CaMgF$_{4}$, (001) film, ~8 Å thick, indexed on the ordered crystal's axes, outermost F replaced by Cl; HSE06 hybrid DFT; ionization potential (IP) 8.32 eV